Simulation summary

Interstitial Cr in diamond-cubic Ge [Fd-3m] was studied in DD-RSH-CAM (remark: this charge state isn't settled), where its shortest Cr–Ge bond length, q = +1 equals 2.56 angstrom.